## intermetallic ZrMn6Ga2Sn4 (space group P6/mmm)
DFT (r2SCAN) results
zirconium 4d occupation number per atom: 3.3
centroid of the occupied Zr 4d PDOS (E_F = 0): -1.79 eV
manganese 3d occupation number per atom: 5.7
centroid of the occupied Mn 3d PDOS (E_F = 0): -2.88 eV
gallium 4s occupation number per atom: 1.4
centroid of the occupied Ga 4s PDOS (E_F = 0): -6.18 eV

## iridium indium boride Ir9In5B4 (space group P-62m)
DFT (r2SCAN) results
boron 2p occupation number per atom: 2.5
centroid of the occupied B 2p PDOS (E_F = 0): -5.08 eV

## LiLuOSe (space group P4/nmm)
DFT (r2SCAN) results
selenium 4p occupation number per atom: 5.1
occupied Se 4p band center relative to the valence band maximum: -1.64 eV

## NaUPd6 (space group P4/mmm)
DFT (r2SCAN) results
uranium 6d occupation number per atom: 2.8
centroid of the occupied U 6d PDOS (E_F = 0): -3.44 eV
uranium 5f occupation number per atom: 2.8
centroid of the occupied U 5f PDOS (E_F = 0): -1.21 eV
palladium 4d occupation number per atom: 9.3
centroid of the occupied Pd 4d PDOS (E_F = 0): -2.66 eV

## MoB2O6 (space group C2)
DFT (r2SCAN) results
molybdenum 4d occupation number per atom: 3.4
occupied Mo 4d band center relative to the valence band maximum: -4.73 eV
boron 2p occupation number per atom: 1.0
occupied B 2p band center relative to the valence band maximum: -5.65 eV
oxygen 2p occupation number per atom: 4.8
occupied O 2p band center relative to the valence band maximum: -3.08 eV

## intermetallic YPd2Zn (space group P6_3/mmc)
DFT (r2SCAN) results
yttrium 4d occupation number per atom: 2.0
centroid of the occupied Y 4d PDOS (E_F = 0): -2.59 eV
palladium 4d occupation number per atom: 9.4
centroid of the occupied Pd 4d PDOS (E_F = 0): -3.23 eV
zinc 3d occupation number per atom: 10
centroid of the occupied Zn 3d PDOS (E_F = 0): -7.32 eV

## CsCl-type CaHg (space group Pm-3m)
DFT (r2SCAN) results
mercury 5d occupation number per atom: 10
centroid of the occupied Hg 5d PDOS (E_F = 0): -7.56 eV

## burnsite (KCu7CdO2(SeO3)2Cl9)
r2SCAN+U results
potassium 3p occupation number per atom: 6.0
occupied K 3p band center relative to the valence band maximum: -11.66 eV
copper 3d occupation number per atom: 9.2
occupied Cu 3d band center relative to the valence band maximum: -3.50 eV
cadmium 4d occupation number per atom: 10
occupied Cd 4d band center relative to the valence band maximum: -6.71 eV